Simulation summary

| compound | space group | system | method | remark | result |
|---|---|---|---|---|---|
| a C dangling bond (backed by three Si) with added F near the interface of SiO2 on 4H-SiC(11-20) | - | 0.9 Å into the 4H-SiC from interface 2 | r²SCAN | one site in one model; the site was built around H, so may be tight; a lower structure may be missing; the passivant doesn't stay bonded at the defect; the defect moves or rebonds away from this site; its rebonding leaves an atom further out short of a bond; its depth differs with its charge; not checked against measurements | F binding energy, interstitial reference 5.7 Å into the 4H-SiC (positive = bound), n-type limit with EF at the 4H-SiC CBM 2.47 eV |
| amorphous In-Ga-Zn oxide (In:Ga:Zn = 1:4:1) | - | Ga atom (neighbours O at 1.79, 1.81 and 1.86 Å; H at 1.71 Å; nearest metal Zn at 3.05 Å; 1.71 Å from the defect) at an O vacancy holding one H (charge +1; as H on metal; the missing O was bonded to 1 In, 1 Ga and 1 Zn; nearest metals Ga at 1.9 Å, In at 2.1 Å, Zn at 2.2 Å, Ga at 3.5 Å and Zn at 3.6 Å) | r²SCAN | such values missed their lab check; a learned potential made the glass; the sign means little, as η is near 1 | ⁷¹Ga quadrupolar coupling constant C_Q 27.2 MHz; asymmetry ηQ of the quadrupole coupling tensor 0.93 |
| HfZrO4 | Pc | F on O's site next to Si on Hf's site, polar orthorhombic phase, Hf and Zr in alternate (001) planes, charge +1, at a 3-fold site of O, C1 symmetry | RPBE at r2SCAN's lattice | - | average distance between the defect Si atom and 3 neighboring O atoms 1.637 Å; F–Hf bond length at the defect 2.079 Å |
| clean (-111)-oriented monoclinic HfO2 surface | - | C atom (bonded to 3 H and N; C-N 1.46 Å) of intact adsorbed Sn(NMe2)4, θ = 0.76 nm⁻² | r2SCAN on r2SCAN+rVV10 geometries | - | ground-state Bader charge of C 0.35 e; Bader charge of C with the core hole (hole charge included) -0.80 e; Bader electrons gained by the adsorbate upon core-hole creation (overestimates the charge transfer) 0.17 |
| amorphous phase of In-Ga-Zn-O with 2:1:3 cation stoichiometry | - | In atom (neighbours O at 2.08, 2.08, 2.15, 2.23 and 2.25 Å; nearest metal Ga at 2.91 Å; 2.35 Å from the defect) at an O vacancy (charge +2; the missing O was bonded to 2 In and 1 Zn; nearest metals In at 2.3 Å, In at 2.5 Å, Zn at 2.8 Å, Ga at 2.9 Å and Ga at 3.0 Å) | HSE06 on r2SCAN geometries | such values missed their lab check, which had only other elements; a learned potential made the glass | ¹¹⁵In quadrupolar coupling constant C_Q -251 MHz; asymmetry ηQ of the quadrupole coupling tensor 0.33 |
| interstitial H near the interface of pseudomorphic Ge on Si(001) | - | 6.8 Å from interface 1 into the Si, q = +1: bonded to 2 Si, q = -1: bonded to 1 Si | TASK | one site in one model; one charge is only metastable; the same calculation in HSE06 missed its lab check | E(+1/0) − EV, with EV of Ge -0.18 eV; E(+1/-1) − EV, with EV of Ge -0.26 eV; E(0/-1) − EV, with EV of Ge -0.35 eV |
| the reaction AlHI* → AlH* + I* on Al/Cu-terminated θ-CuAl2(101) | - | - | optB88-vdW//rev-vdW-DF2 | this method puts whole depositions too far uphill | ΔE of reaction with adsorbates at infinite separation -0.03 eV |
| a-HfO2-coated a-In3GaZn2O8 | - | Hf atom (bonded to 6 O at 2.04 to 2.24 Å and 1 Hf at 3.73 Å; 2.1 Å from the defect's centre; 6.0 Å into the amorphous HfO2 from the other interface) at an O vacancy (charge 0; 4.4 Å into the amorphous HfO2 from the interface) in a stack | HSE06 ΔSCF | atoms' shifts narrowly missed their lab check; one small model of the interface; the frozen core made Hf's shifts 21% too large in test molecules | Hf 4f BE shift (reference: mean peak position inside the amorphous HfO2, defect absent) -0.70 eV |
| quartz (SiO2) | P3_221 | nearest-neighbor Li_i–C_O pair, net spin moment: 2 μB for charge +1, 1 μB for charge 0, metastable defect configuration for charge +1 | HSE06 | a lower electronic state was found; the pair isn't bound at some charges; such values missed their lab check | PL FWHM (0 K, electron capture, initial charge +1) 0.74 eV |
| As2Se3 | C2/m | Re_As defect, 4i site, CN = 6 (Se), mean d = 2.68 Å | HSE06 | this charge state isn't settled | nearest-neighbour Re–As distance, charge state -1 2.46 Å; Re displacement from the ideal lattice site, charge state -1 0.53 Å; nearest-neighbour Re–As distance, charge state -2 2.38 Å; Re displacement from the ideal lattice site, charge state -2 0.58 Å |
| amorphous phase of In-Ga-Zn-O with 3:1:2 cation stoichiometry | - | O atom (bonded to 3 In; 2.87 Å from the defect) at an O vacancy with one H 3.6 Å away (charge -1; as H on metal; the missing O was bonded to 3 In and 1 Ga; the metals nearest to the vacant site are Zn at 1.5 Å, Ga at 1.6 Å, In at 2.5 Å, Zn at 2.8 Å and Zn at 3.5 Å) | r²SCAN | such values missed their lab check; a learned potential made the glass; it may ionize in a larger cell; metals trap two of the electrons, and in HSE06 such forms are almost never as stable as charge +1 | oxygen-17 quadrupolar coupling C_Q 4.29 MHz; asymmetry ηQ of the quadrupole coupling tensor 0.34 |
| a (100) superlattice of rutile TiO2 and ZrO2 | - | 7 and 1 cation planes in turn, stress-free, space group P2 | HSE06 on r2SCAN+rVV10 geometries | not checked against measurements; the rutile cell can't hold a distortion that may lower it | computed electronic band gap 3.48 eV |
| amorphous Ga-Zn oxide (Ga:Zn = 2:1) | - | Ga atom (neighbours O at 1.83, 1.85, 1.88 and 1.93 Å; nearest metal Zn at 2.92 Å; 3.78 Å from the defect) at an O vacancy (charge +1; the missing O was bonded to 3 Ga; nearest metals Ga at 1.6 Å, Ga at 2.1 Å, Ga at 2.2 Å, Ga at 3.1 Å and Zn at 3.3 Å) | LAK on r2SCAN geometries | not checked against measurements; a learned potential made the glass; the isotropic part lacks core polarization; this form is never the stable one in HSE06 | isotropic component of the ⁶⁹Ga hyperfine coupling tensor 44.4 MHz; ⁶⁹Ga principal HFCC (smallest in magnitude) 41.0 MHz; ⁶⁹Ga hyperfine principal value (intermediate in magnitude) 41.2 MHz; ⁶⁹Ga hyperfine principal value (largest in magnitude) 51.0 MHz |
| Ge(100)-(2×1), with one H on each dimer atom | - | surface Ge atom (bonded to 3 Ge, and to Zr of the adsorbate; 0.3 Å above the adsorbate-free surface's top heavy atom) beside the adsorbed product of the step Ge-H* + ZrCp(NMe2)3 → Ge-Zr(C5H5)(NMe2)2* + HNMe2, coverage 0.78 per nm² | PBEsol ΔSCF on r2SCAN+rVV10 geometries | its lab check passed, but had no case like this; a 3p hole stands in for the 3d one; the product may have lower forms | Ge 3d5/2 binding energy (referenced to the vacuum level of the adsorbate-free surface, calibrated to one measured line) 33.34 eV; Ge 3d5/2 binding energy shift relative to the substrate peak -0.37 eV |
| zinc-blende GaP | F-43m | O on P's site next to interstitial H, charge +1, spin 1/2, about Cs symmetry, nucleus: P with 4 Ga at 2.34 to 2.36 Å, 2.34 Å from the atom with the most spin | PBEsol on HSE06 geometries | this charge is never the stable one | Voronoi spin population of the atom 0.042 electrons |
| product complex of the gas-phase reaction Hf(N(CH3)2)3Cp + HOSiH2OSiH2OH → Hf(OSiH2OSiH2OH)(N(CH3)2)2Cp + HN(CH3)2 | - | singlet; path: direct proton transfer from the second OH; second reactant: a molecular model of a pair of neighbouring silanols; surface modeled: silica | PW6B95-D3(BJ)//ωB97X-D3(BJ) | not checked against measurements | ΔH(298 K) relative to separated reactants -177.4 kJ mol⁻¹ |
| RuSi | Pm-3m | Br_i defect, 1 bar Br2 atmosphere, in the absence of compound formation | PBEsol on rescaled r2SCAN geometries | not checked against measurements; the small cell strains the interstitial, raising its energy | common logarithm of the equilibrium Br-to-host atom ratio in solid solution at 100 °C -143.8; common logarithm of the equilibrium Br-to-host atom ratio in solid solution at 400 °C -81.3; common logarithm of the equilibrium Br-to-host atom ratio in solid solution at 800 °C -52.3 |
| hydroxylated α-Al2O3(0001) surface with 15.3 bridging OH groups per nm² | - | band of the C-O stretch of CO bonded to Ru (the higher in wavenumber of 2 such; one mode per cell) at the reacting site after the step Ru(dmbd)(CO)3 → Ru(dmbd)(CO)2* + CO (dmbd = 2,3-dimethylbutadiene), simulation cell of 1.4 nm² | r2SCAN+rVV10 | not checked against measurements; the product may have lower forms | IR band intensity per simulation cell (electric field along the surface normal) 3.0 km/mol |
| gas-phase ligand-exchange reaction In(C2H5)2Cl + Zn(C2H5)2 → In(C2H5)3 + Zn(C2H5)Cl | - | - | ωB97X-D3(BJ) | - | length of the newly formed In–C bond in the first product 2.16 Å; Mayer bond order between the newly bonded In and C atoms in the first product 0.98; first product's Hirshfeld charge on indium 0.57 e; new Zn–Cl bond length in the second product 2.11 Å; MBO(Zn–Cl) for the new bond in the second product 1.02; Zn Hirshfeld charge (product 2) 0.50 e |
| Al(N(CH3)2)3 adsorbed on Al-terminated RuAl(100) precovered with 6.2 CO per nm² | - | A = 1.61 nm² | RPBE//rev-vdW-DF2 | the same calculation in rev-vdW-DF2 missed its lab check on clean surfaces; an adsorbed state may be short-lived; it binds differently on the clean surface | E_ads − E_ads(clean surface), positive if weaker 2.07 eV |
| amorphous Ga2O3 | - | O atom (bonded to 3 Ga; 2.81 Å from the defect) at an O vacancy with one H 3.0 Å away (charge -1; as H on metal; the missing O was bonded to 3 Ga; the metals nearest to the vacant site are Ga at 1.0 Å, Ga at 1.8 Å, Ga at 2.5 Å, Ga at 3.0 Å and Ga at 3.2 Å) | LAK on r2SCAN geometries | such values missed their lab check; a learned potential made the glass; metals trap two of the electrons; includes a lasting rearrangement of the glass | oxygen-17 quadrupolar coupling C_Q 6.69 MHz |
| WC | P-6m2 | Ir migration by the vacancy mechanism, on C's site, paired with a vacancy of C, rich limits set by the pure elements or spontaneous vacancies, ignoring other compounds | optB86b-vdW on r2SCAN geometries | the same calculation in r2SCAN missed its lab check; diffusion in real samples may be far faster | diffusion activation energy at the equilibrium vacancy concentration under W-rich conditions 4.68 eV; diffusion activation energy at the equilibrium vacancy concentration under C-rich conditions 5.17 eV |
| Ti diffusion along the Σ3(111)[1-10] symmetric tilt GB in fcc Ir | - | - | RPBE | the same calculation in r2SCAN missed its lab check | activation enthalpy of diffusion in the [1-10] direction, including any defect formation enthalpy 3.50 eV; activation enthalpy of diffusion in the [11-2] direction, including any defect formation enthalpy 3.50 eV; activation energy in the easiest direction minus the bulk value -0.65 eV; activation energy in the easiest direction minus the bulk value, plus the segregation energy -0.77 eV |
| Si-N cleavage by aqueous HF/H3PO4 in a Si(CH3)2(NH2)-NHSiH3 cluster representing SiCN | - | 3 more waters included explicitly, 1 mol dm⁻³ etchant with its components already associated, proceeds associatively | PBE0-D3(BJ)/SMD//B3LYP-D4 | this method missed its lab check; the vibrations don't confirm a saddle | free energy at 25 °C of the third activated complex (cleavage of the Si-N bond) with the separated reactants taken as zero -25.4 kJ mol⁻¹ |